DFT results

We ran r2SCAN on the tetragonal RhSn4 (001) surface (#142) (film 11.6 angstroms in thickness) and found that its density of states within about 0.2 eV of the Fermi level is 0.422 states/eV per atom.